Calculations on IrPtNiSi3 (iridium platinum nickel silicide) in Pmm2 (in the unit cell of CoPtNiSi3) with mBEEF yield an electronic density of states near the Fermi level (within about 0.2 eV) of 0.449 states/eV per atom.
Calculations on MgAu2Ga intermetallic in P63/mmc (+1.5% equibiaxial strain in (11-20), other strain components zero) with DFT-r2SCAN yield a mean distance to the closest neighbouring atom of 2.723 Å, a distance from gallium to the closest atom in its first coordination shell of 2.662 Å and a d_max from Ga to its first coordination shell of 2.686 Å.
Calculations on Pb2ZrO2Se2 in I4/mmm with SevenNet-0 (machine-learned potential) (remark: without LO-TO splitting) yield a highest Γ-point phonon frequency of 303 cm⁻¹.
Calculations on InAsSSe2 in P3m1 with r2SCAN+rVV10 yield a ΔEf of -0.40 eV/atom.
With HISS, we obtain for BNH2 in P43212 (P = 2 GPa) a theoretical lowest direct bandgap of 7.158 eV and a hole effective mass mh* harmonically averaged over directions of 5.792 mₑ.
Calculations on NaCdF3 (sodium cadmium fluoride) in R3c (ε_[11-20] = +2%, uniaxial) with DFT (LDA) yield a theoretical bandgap energy of 3.15 eV.
With EAM (force field), we obtain for TaWMo3 in Cm (-3.6% biaxial strain in the (001) plane, other dimensions held) a ΔE vs. the undeformed cell of 85.50 meV per atom and a direction-averaged in-plane stress σip (positive for tension) of -25.45 GPa.
With optB88-vdW, we obtain for VNbO5 in P4/nmm a theoretical lowest direct bandgap of 1.274 eV.